Computed values

* amorphous HfO<sub>2</sub>/crystalline W interface, interfacial oxygen 2 nm⁻²: DFT-r2SCAN (remark: a learned potential made the glass) vacuum work function of the electrode cleaved from the insulator 5.020 eV, work per unit area to separate the interface without relaxation 2.618 J m-2
* Si(111)/TiSi(001) heterointerface with Al atoms occupying Si sites, 1.95 x 10^14 cm^-2: DFT-r2SCAN (remark: a nearly equal site gives another shift; the contact is strongly strained; an idealized interface; this method failed its lab check) E<sub>rel</sub> (Si site, TiSi interior, main interface site = 0) 0.54 eV
* β-Al1.25In0.25Ga0.5O3/β-(Al0.75Ga0.25)2O3 heterojunction on β-(Al0.75Ga0.25)2O3(−201): a dielectric-dependent hybrid+SOC CBM of β-(Al0.75Ga0.25)2O3 relative to β-Al1.25In0.25Ga0.5O3 0.589 eV, calculated energy gap of β-Al<sub>1.25</sub>In<sub>0.25</sub>Ga<sub>0.5</sub>O<sub>3</sub> 6.076 eV, calculated energy gap of β-(Al0.75Ga0.25)2O3 7.043 eV
* Pm-3n V3Ge(111) on R-3m Ba2NF(0001): r2SCAN+rVV10 with HSE06 band edges (remark: this method failed a lab check: a barrier's change between two metals on one substrate) n-type barrier height 1.08 eV, p-type barrier height 0.76 eV
* CuZn(110)–WO<sub>2</sub>(100) interface: r2SCAN+rVV10 reversible work per unit area to separate the interface into two free surfaces 1.39 J m-2, metal–substrate work of adhesion W<sub>a</sub> (not exceeding 2σ_metal) 1.39 J m-2, wetting angle 98 degrees, equilibrium interface separation d<sub>eq</sub> 1.87 Å
* C2/m NbSb2(10-1) on Cmcm ScSi(001): r2SCAN+rVV10 work per unit area to separate the interface into two free surfaces 1.36 J m-2, minimum atom–atom distance between film and substrate 2.51 Å, contact potential difference Φ(NbSb<sub>2</sub>) − Φ(ScSi) 1.17 eV
* 1L-ZrSe<sub>2</sub>/1L-MoSeTe: r2SCAN+rVV10 with HSE06 band edges (remark: unreliable, as it has next to no gap) CBM of ZrSe<sub>2</sub> relative to MoSeTe -1.313 eV
* ScN(100) on an In<sub>4</sub>Sn<sub>3</sub>O<sub>12</sub>(01-1) substrate: r2SCAN+rVV10 work per unit area to separate the interface into two free surfaces 1.38 J m-2, minimum atom–atom distance between film and substrate 2.13 Å, dipole-induced potential shift at the interface -1.13 eV
* tetragonal YSi<sub>2</sub>(103) on a BiGaO<sub>3</sub>(001) substrate: r2SCAN+rVV10 (remark: this method failed a lab check: work of separation) work per unit area to separate the interface into two free surfaces 1.01 J m-2
* Na(110)–HfSi(210) interface: r2SCAN+rVV10 reversible work per unit area to separate the interface into two free surfaces 1.01 J m-2, metal–substrate work of adhesion W<sub>a</sub> (not exceeding 2σ_metal) 0.53 J m-2, wetting angle 0 degrees, equilibrium interface separation d<sub>eq</sub> 2.36 Å
* cubic CdS(111)A deposited on Ge<sub>2</sub>As<sub>2</sub>Te<sub>5</sub>(0001): r2SCAN+rVV10 with HSE06 band edges VBM of CdS relative to Ge<sub>2</sub>As<sub>2</sub>Te<sub>5</sub> -0.64 eV, CBM of CdS relative to Ge<sub>2</sub>As<sub>2</sub>Te<sub>5</sub> 1.02 eV
* InSb(110) on a C-type Pr<sub>2</sub>O<sub>3</sub>(110) substrate: r2SCAN+rVV10 work per unit area to separate the interface into two free surfaces 0.50 J m-2, minimum atom–atom distance between film and substrate 2.11 Å, dipole-induced potential shift at the interface 1.28 eV